DFT results

With HSE06 hybrid DFT, we obtain for IrP2 (space group No. 14) an E_f of -0.91 eV atom⁻¹.